CaWO4 [I41/a], -2% uniaxial strain along [001]; RS-DDH; calculated direct gap Eg,dir: 6.683 eV